First-principles data

| crystal | system | functional | remark | result |
|---|---|---|---|---|
| a-SiO2 with 4.1 F atoms/nm² | etch step (*O)SiF3 + HF(g) + H2O(g) → *OH + H2O(g) + SiF4(g) (HF breaking the last Si-O back bond, with H2O as the proton's relay; once the site has reacted with 1 HF), at the Si that starts bonded to F at 1.56, F at 1.57, F at 1.57 and O at 1.61 Å, whose 1.61 Å bond breaks, 1.45 nm² cell | r²SCAN+rVV10 | one patch of a glass that a learned potential made; one site of one small amorphous model; the saddle may be that of another motion; the surface is metastable, as it has a lower form; charges from the smooth valence density | Bader effective charge of the reacting Si atom at the reaction's saddle point 3.30 e; Bader effective charge of the reacting F atom at the reaction's saddle point -0.84 e |
| pristine Ta(110) surface | reaction F* + SiF3* → SiF4 (ligand's removal by a reducing agent's fragment; following SiF4 → SiF3* + F*; the grafted Si is bonded to three Ta of the surface), 1.23 nm² cell | r²SCAN+rVV10 | - | Bader partial charge of the reacting silicon atom at the transition state 1.94 e |